r²SCAN run on Cu₄Ti₃O₈ [R3̄m], (101̄4)-oriented surface finished: E_surf = 1.2 J/m²
r²SCAN run on BaZr(BO3)2 [R-3c] finished: calculated band gap = 4.9 eV
r²SCAN+U run on InGaV2O6 [P2/c] finished: calculated band gap = 1.2 eV
r²SCAN+rVV10 run on ScWAs3 [Pnma] finished: cell volume per atom = 18 Å³/atom
r²SCAN run on HoOsIr₂B [P4/mmm] finished: cell volume per atom = 15 Å³/atom
GW (G0W0@r²SCAN) run on AlO(NO₃) [P6₃/m], start: r²SCAN finished: calculated band gap = 7.7 eV
r²SCAN run on SmCoSi [P4/nmm] (remark: 4f moments left out) finished: total magnetic moment per atom = 0.0 μB/atom
r²SCAN run on TiVSi₄ [P6₄22] finished: bulk modulus K = 169 GPa